{"formula": "C₁₄N₂H₆SeS", "sg": "P1", "xc": "r²SCAN+D3(BJ)", "V/N [Å^3/atom]": 11.4}